DFT results

RPBE run on trigonal Pb₂SnSe₃ (P3̄m1, no. 164) (remark: doubtful: it includes the strain energy of another functional's geometry) finished: formation enthalpy = -0.45 eV/atom
DFT-LDA run on Ca2NBr (R-3m), neutral Ca vacancy, under +2.25% of biaxial strain in the (0001) plane (on the ordered crystal's own axes), 28-atom cell finished: M_tot per cell = 2 Bohr magnetons, largest local spin magnetic moment μ_spin = 0.552 Bohr magnetons
rVV10 run on rhombohedral alumina (R3m, no. 160), (112̄0) slab, 9.1 Å thick film (remark: doubtful: it includes the strain energy of another functional's geometry) finished: surface energy γ = 1.70 J/m² [observed: Al2O3 (phase not stated): mean surface energy 0.905 J/m² (polycrystal)]
GGA-PBEsol run on NiPd, (110) film, about 8 Å thick ({100} on the underlying cubic axes), with Co for the outermost Ni finished: computed electronic band gap = 0.00 eV
PET-OMat-S (machine-learned potential) run on α-Ga2O3 (R-3c), neutral Li interstitial, 40-atom cell, Ga-rich finished: E_f = -0.15 eV
GGA-PBE run on cadmium oxide, thin (001)-oriented layer, roughly 7 Å in thickness, outermost Cd sites occupied by Mn finished: net magnetization = 1.67 μ_B/atom
GGA-PBE run on orthorhombic W₄Ni₃ (Fmm2, no. 42), substitutional Mn impurity at the W site (site 4 of 4), Mn doping level: 6.25% finished: lattice constant a = 3.399 Å, unit-cell parameter b = 4.101 Å, c-axis length = 27.78 Å, average distance from the dopant site to its 12 nearest neighbors = 2.744 Å, ΔV_atom/V_atom = -1.039 %
GGA-PBEsol run on monoclinic Cd₂Hg₂SeTe₃ (Cm, no. 8) (remark: doubtful: it includes the strain energy of another functional's geometry) finished: ΔE_mix vs. Cm Cd₄SeTe₃ and Cm Hg₄SeTe₃ = 2.498 meV atom⁻¹
PET-OMAD-S (machine-learned potential) run on β′-ZnAg, neutral B interstitial, Ag-rich case, periodic cell with 32 atoms finished: E_f = 2.53 eV
GGA-PBE run on triclinic WReSe₄ (P1̄, no. 2), 2D sheet, layer count 2 (remark: doubtful: the cells may differ in a second way, such as a distortion that only some of them made, so their differences needn't come from the stated change) finished: N(E) within ~0.2 eV of EF = 0.200 states/eV per atom
SevenNet-l3i5 (machine-learned potential) run on trigonal Cd₃MgZn₂Te₆ (P31m, no. 157) finished: V/N = 33.9 A^3/atom
GGA-PBEsol run on rhombohedral Ag₂TaNbO₆ (R3̄, no. 148), (112̄0) slab, 8.2 Å thick film finished: electron affinity (EA) = 4.33 eV